Calculated properties

compound & symmetry & case & theory & result & experiment \\
\hline
cubic AgIn5S8 & - & - & DFT-PBE & V/N 24.2 Å³ per atom & - \\
ZnB2CSi & Pmn2_1 & 1.5 GPa & DFT-PBEsol & V/N 12.0 Å³ per atom & - \\
Pb4NF4Cl & Cm & - & rVV10 & theoretical E_g 1.82 eV & - \\
ordered Ge0.6Si0.4 & R3m & ε_biax = +3% in the (100) plane, all other strains zero & GFN1-xTB (tight binding) & theoretical E_g 0.23 eV & Ge0.6Si0.4 (alloy, amorphous): optical gap = 1.53 eV (film, hydrogenated (about 10 at.% H), E04 gap (absorption 10^4 cm-1), photothermal deflection spectroscopy) \\